DFT results

2H-ScCuO2 [P63/mmc], Mn substituting for Sc, 1 in 8 | rVV10+SOC | net spin moment of the cell: 3.998 μB | largest spin moment on one atom: 3.648 μB | largest orbital moment on one atom, in size: 0.019 μB
SrV2O5 [P21/m], Y substituting for Sr, 1 in 4 | r²SCAN+rVV10 (remark: doubtful) | net spin moment of the cell: 0.002 μB | largest spin moment on one atom: 0.962 μB
CaOBr [C2/m], neutral calcium vacancy (V_{Ca}), 24-atom cell | r²SCAN+D3(BJ) | net spin moment of the cell: 2 μB | largest spin moment on one atom: 0.282 μB
Ag2CdSiS4 [Pmn21], As substituting for Cd, 1 in 4 | DFT (PBEsol) | net spin moment of the cell: 1 μB | largest spin moment on one atom: 0.279 μB
Zn3Cd2S2Te3 [Cm], indium atom occupying a cadmium lattice site (In_{Cd}) (next to 4 Te), 1 in 6 | hybrid DFT (HSE06) (remark: doubtful) | net spin moment of the cell: 0.500 μB | largest spin moment on one atom: 0.107 μB
RhClI2, tellurium atom occupying an iodine lattice site (Te_{I}) in a sheet, 1 in 16 | DFT (PBEsol) | net spin moment of the cell: 1 μB | largest spin moment on one atom: 0.326 μB
MgCa2BaSe4 [Cmcm], iodine atom occupying a selenium lattice site (I_{Se}) (next to 2 Mg), 12.5% I | DFT (r2SCAN) | net spin moment of the cell: 0.955 μB | largest spin moment on one atom: 0.184 μB
ZnCrSF5 [P1], neutral chromium on the zinc site (Cr_{Zn}) (3-fold site), 32-atom cell | DFT (PBEsol) | net spin moment of the cell: 14 μB | largest spin moment on one atom: 2.476 μB